First-principles data

CuZr2Ge [P4/mmm, no. 123]; rSCAN (remark: doubtful: it includes the strain energy of another functional's geometry); ΔH_f -0.43 eV atom⁻¹